Simulation summary

monoclinic HfO2, Co-for-Hf substitution (Co_{Hf}), charge -2, spin 3/2, about C1 symmetry, nucleus: Co with 6 O at 2.06 to 2.29 Å, part of the defect and with the most spin | DD-PBE0 on HSE06 geometries | local spin population from Voronoi analysis: 2.754 electrons
dissociation of adsorbed Al(CH3)2ClI into Al(CH3)2Cl* and I* on Al-terminated Al3Ti(110) | harmonic transition-state theory on RPBE//rev-vdW-DF2 | base-10 logarithm of the forward reaction rate constant in s⁻¹ at 200 °C: 6.6 | base-10 logarithm of the forward reaction rate constant in s⁻¹ at 300 °C: 7.7 | base-10 logarithm of the forward reaction rate constant in s⁻¹ at 400 °C: 8.5
amorphous Al2O3 film surface with an areal OH density of 7.2/nm², reaction O-H* + Hf(NMe2)4 → O-Hf(NMe2)3* + HNMe2 (Hf(NMe2)4 = tetrakis(dimethylamido)hafnium) at a full inhibitor layer of acetylacetone (enol) (bound by Hacac + OH* → C5H7O2* + H2O; 3.6 per nm²), 1.11 nm² cell, gas at 10 Pa | transition-state theory on rev-vdW-DF2//r2SCAN+rVV10 (remark: not checked against measurements; from a constrained structure, not a true saddle; one patch of a glass that a learned potential made; the slab has a lower form; with estimated vibrations) | Arrhenius activation energy referenced to the adsorbed state at 250 °C: 1.94 eV | log10 k_fwd (k_fwd in s⁻¹, adsorbed reactant) at 250 °C: -5.6 | lg of the reactive collision probability at the surface at 250 °C: -23.5
the reactant complex of the gas-phase protolysis Ga(CH3)3 + H2O2 → Ga(CH3)2(OOH) + CH4, singlet | ωB97M-V//ωB97X-D3(BJ) (remark: not checked against measurements) | enthalpy change from the free reactants at 298 K: -41.3 kJ/mol
amorphous ternary oxide containing indium and zinc in a mole ratio of 5 to 1, O atom (bonded to 4 In; 3.46 Å from the defect) at interstitial H (charge -1; as H on metal; nearest metals In at 1.9 Å, In at 1.9 Å, In at 2.1 Å, In at 3.0 Å and In at 3.2 Å) | HSE06 on r2SCAN geometries (remark: such values missed their lab check; a learned potential made the glass; usually not the lowest form at this charge) | oxygen-17 quadrupolar coupling C_Q: -3.22 MHz
a parallel bilayer of InSe in AbbA BccB stacking, at -4% biaxial strain, sites lettered from the bottom, anions in capitals | r2SCAN+rVV10 (remark: not checked against measurements) | interlayer separation measured between the facing planes of atoms: 3.193 angstrom | out-of-plane potential difference (top minus bottom, in vacuum): -8.5 mV | rigid-layer shear (C) mode frequency: 11.4 1/cm | rigid-layer LBM frequency: 22.3 1/cm | average electrostatic potential at the top-layer atoms relative to the bottom-layer atoms: -8.2 mV | interlayer electron transfer (bottom to top): 0.34 ×10¹² cm⁻²
unsupported 6-cation-layer (101) slab cleaved from ferroelectric o-ZrO2 (Pca21), polar axis c, bare | HSE06 on r2SCAN+rVV10 geometries (remark: not checked against measurements; includes the effect of the field from its faces' net charge; it may have no barrier to the lower form; only metastable) | slab energy in excess of the bulk crystal divided by the total area of both surfaces: 1.688 J/m² | relative energy ΔE referenced to monoclinic P21/c bulk: 713.8 meV per cation
a-InGaZnO4 at a low density of 4.75 g/cm³, In atom (bonded to 5 O; 3.78 Å from the defect) at an O vacancy holding one H (charge +1; as H on metal; the missing O was bonded to 2 In and 1 Ga; nearest metals Ga at 1.8 Å, In at 2.3 Å, In at 2.7 Å, Zn at 3.2 Å and In at 3.5 Å) | LAK on r2SCAN geometries (remark: such values missed their lab check, which had only other elements; a learned potential made the glass) | quadrupole coupling constant C_Q of ¹¹⁵In: 191 MHz
unsupported (100) nanosheet of 8 cation layers taken from cubic rock-salt MgO (Fm-3m), 2×2 cell, with 2 HF taken up on each face per 35 Å² cell | r2SCAN+rVV10 (remark: not checked against measurements) | average net cation charge from Bader analysis in cation layer 1 from the surface, mean of both surfaces: 1.69 e | average net cation charge from Bader analysis in cation layer 2 from the surface, mean of both surfaces: 1.67 e | average net cation charge from Bader analysis in cation layer 3 from the surface, mean of both surfaces: 1.67 e | average net cation charge from Bader analysis in cation layer 4 from the surface, mean of both surfaces: 1.67 e
dissociation of adsorbed Mo(cyclo[CCHCHCHCH])(CH2CHCH2)(CO)2 into Mo(CH2CHCH2)(CO)2* and cyclo[CCHCHCHCH]* on Mo(111) | RPBE//rev-vdW-DF2 (remark: this method puts whole depositions too far uphill) | reaction energy for separately adsorbed reactants and products: -0.83 eV
a-InGaZnO (In:Ga:Zn = 4:2:3), In atom (with a share of the trapped electrons; neighbours O at 2.10, 2.25 and 2.25 Å; nearest metal Zn at 2.67 Å; 2.65 Å from the defect) at interstitial H (charge -1; as a hydroxyl; nearest metals Zn at 2.5 Å, In at 2.5 Å, In at 2.5 Å, In at 2.7 Å and Zn at 2.9 Å) | HSE06 ΔSCF on r2SCAN geometries (remark: not checked against measurements; a learned potential made the glass; it may ionize in a larger cell; metals trap two of the electrons, and in HSE06 such forms are almost never as stable as charge +1; without the cell's charged background, about 0.2 eV higher per unit of positive charge) | EB(In 3d) − ⟨EB(In 3d, defect-free film)⟩: -0.56 eV
β-N4Si3, silicon–nitrogen divacancy (V_{Si}–V_{N}), on the N site with 3 Si neighbours at a mean 1.73 Å, net spin 0 μB at charge -1 and 1 μB at charge -2, in a metastable form at charge -1 | HSE06 (remark: a lower electronic state was found; one charge is never the lowest (negative U)) | total mass-weighted distortion ΔQ (-1/-2): 0.73 amu^½ Å | maximum displacement of any atom between the q = -1 and q = -2 geometries: 0.09 angstrom